DFT results

| formula | system | theory | remark | result |
|---|---|---|---|---|
| 2H-MoTe2 (P63/mmc) with Br on 6.25% of the Te sites (1.6×10²¹ cm⁻³) | bulk layered crystal, periodic array of neutral dopants, at the undoped r2SCAN+rVV10 lattice, site symmetry m, no spin-orbit coupling | HSE06 on r2SCAN+rVV10 geometries | not checked against measurements; another form is close in energy, and other methods may prefer it | magnetic moment per dopant atom 1 Bohr magnetons; magnetic moment of the bromine atom 0.01 Bohr magnetons; spin moment on the atoms adjacent to Br 1.48 Bohr magnetons |
| GaN (P63mc) with Pb on 1.39% of the Ga sites (6.1×10²⁰ cm⁻³) | periodic array of neutral dopants, at the undoped r2SCAN lattice, no spin-orbit coupling | r²SCAN | not checked against measurements; its carriers are neither clearly free nor bound | magnetic moment per dopant atom 0.97 Bohr magnetons; magnetic moment of the lead atom 0.20 Bohr magnetons; spin moment on the atoms adjacent to Pb 0.57 Bohr magnetons |
| Ge-doped AlSb (F-43m, 5.4×10²⁰ cm⁻³, 3.12% of Al sites substituted) | periodic doping, neutral charge state, lattice vectors held at pristine r2SCAN+rVV10 values, SOC off | HSE06 on r2SCAN geometries | not checked against measurements | magnetic moment per dopant atom 1 Bohr magnetons; magnetic moment of the germanium atom 0.13 Bohr magnetons; spin moment on the atoms adjacent to Ge 0.35 Bohr magnetons |
| AlAs (F-43m) with Ge on 3.12% of the Al sites (6.8×10²⁰ cm⁻³) | periodic array of neutral dopants, at the undoped r2SCAN lattice, no spin-orbit coupling | HSE06 on r2SCAN geometries | not checked against measurements | magnetic moment per dopant atom 1 Bohr magnetons; magnetic moment of the germanium atom 0.16 Bohr magnetons; spin moment on the atoms adjacent to Ge 0.24 Bohr magnetons |